r2SCAN+rVV10 run on Ni2GaTe3 in P-3m1, No. 164 finished: unscreened plasma energy of free electrons = 3.28 eV, least unscreened plasma energy over polarisations = 2.56 eV, lowest plasmon = 17.51 eV, plasmonic quality −ε1/ε2 at 633 nm = 0.39, sunlight absorbed by an opaque piece = 38 %, daylight through a 10 nm film = 24 %